- cubic dysprosium oxide, B-on-O substitution: HSE06 nearest-neighbour B–Dy distance, charge state -3 2.28 Å, Δr(B) from the lattice site, q = -3 0.44 Å